First-principles data

[r2SCAN] RbCoO3 (P63/mmc): maximum magnetic moment on an individual atom = 1.14 μB, magnetization = 0.32 T, Fermi-level spin polarization magnitude = 100 %, lowest energy among non-FM spin configurations, referenced to FM = 2 meV per magnetic atom
[HSE06] tetragonal Cu6SnWS8 (P-4m2, no. 115): calculated bandgap energy = 0.6 eV
[r2SCAN+D3] monoclinic C2H4O2Se2 (P21, no. 4): calculated density = 2.43 g/cm³
[r2SCAN] rhombohedral Gd2Pt15In3 (R-3m, no. 166): calculated density = 17.81 g/cm³, E_hull (compound itself excluded from the hull) = 21 meV per atom, cohesive energy Ec = 5.67 eV atom⁻¹, Fermi-level density of states = 0.78 per eV per atom